r2SCAN gives Ge7Si3 (space group R3m) (biaxially strained by +2.4% in the (11-20) plane, cell otherwise fixed) a mean nearest-neighbor separation of 2.440 Å, a shortest center-to-vertex distance in the Ge coordination polyhedron of 2.442 Å and a longest Ge bond length in the first coordination shell of 2.512 Å.

r2SCAN gives InAl3SbAs3 (space group P3m1) (on the lattice of GaAl3SbAs3) a mean nearest-neighbor separation of 2.469 Å and an average of the 4 shortest interatomic distances from the In site of 2.566 Å.

r2SCAN gives PdPt3 (space group I4/mmm) (in the unit cell of PdCu3) a mean nearest-neighbor separation of 2.585 Å and an average of the 12 shortest interatomic distances from the Pt site of 2.598 Å.

r2SCAN gives SrLaAg2Sb2 (space group P-3m1) (in the unit cell of SrLaPd2Sb2) a mean nearest-neighbor separation of 2.886 Å and an average of the 3 shortest interatomic distances from the Ag site of 2.654 Å.